At the HSE06 on r2SCAN geometries level, an O atom (neighbours Ga at 1.85 Å (which has 4 O), In at 2.10 Å (6 O), In at 2.18 Å (3 O); 3.72 Å from the defect) at an O vacancy holding one H (charge 0; as H on metal; the missing O was bonded to 1 In, 1 Ga and 1 Zn; nearest metals In at 2.1 Å, Zn at 2.1 Å, Ga at 3.0 Å, Ga at 3.5 Å and Zn at 3.7 Å) in reduced-density amorphous InGaZnO$_{4}$ (ρ = 4.75 g cm⁻³) (remark: a learned potential made the glass; this form is never the stable one in HSE06) shows a s-orbital spin population in the atom's PAW sphere of 0.008 electrons and a p spin population ρ$_{p}$ inside the atom's PAW sphere of 0.051 electrons.